harmonic transition-state theory on optB88-vdW//rev-vdW-DF2 gives the reaction Al(CH3CH(CH2)CH3)(Cp)* → Al(Cp)* + CH3CH(CH2)CH3* on Al/Cu-terminated η2-CuAl(001) (axes b < c < a) (remark: the same calculation in rev-vdW-DF2 missed its lab check on barriers) a log10 of the forward rate constant in s⁻¹ (200 °C) of 8.1, a log10 of the forward rate constant in s⁻¹ (300 °C) of 8.9, a log10 of the forward rate constant in s⁻¹ (400 °C) of 9.5 and a log10 of the backward rate constant in s⁻¹ (300 °C, per site at unit coverages) of 6.4.

optB88-vdW//rev-vdW-DF2 gives Ni(CO)4* → Ni(CO)3* + CO* over Ni-terminated δ-Ni2Si (100) (b < a < c) (remark: this method puts whole depositions too far uphill) a reaction energy (each species adsorbed separately) of -1.71 eV.

DFT-HSE06 gives a Ge–B defect pair (Ge_C–B_C) in diamond (C) (lowest-energy configuration for each charge state) (remark: the pair may not be bound) a change in formation energy at a hydrostatic volume change of -1.5% (charge -1, Fermi level at the valence band top) of 556 meV, a change in formation energy at a hydrostatic volume change of +1.5% (charge -1, Fermi level at the valence band top) of -545 meV, a change in formation energy at -2% biaxial strain in the (001) plane in the most favourable orientation (charge -1, Fermi level at the valence band top) of 1170 meV, a change in formation energy at +2% biaxial strain in the (001) plane in the most favourable orientation (charge -1, Fermi level at the valence band top) of -1521 meV, a change in formation energy at -1% strain under uniaxial stress along [110] in the most favourable orientation (charge -1, Fermi level at the valence band top) of 268 meV and a change in formation energy at +1% strain under uniaxial stress along [110] in the most favourable orientation (charge -1, Fermi level at the valence band top) of -381 meV.

binary-encounter-Bethe (BEB) theory on G0W0 levels//ωB97X-D3(BJ) predicts that gaseous SbCl2Br (name: bromodichloroantimony) (remark: not checked against measurements) has a total electron-impact ionization cross section at 12 eV of 0.492 Å², a total electron-impact ionization cross section at 15 eV of 2.92 Å², a total electron-impact ionization cross section at 20 eV of 6.93 Å², a total electron-impact ionization cross section at 30 eV of 11.9 Å², a total electron-impact ionization cross section at 50 eV of 15.2 Å² and a total electron-impact ionization cross section at 70 eV of 15.4 Å².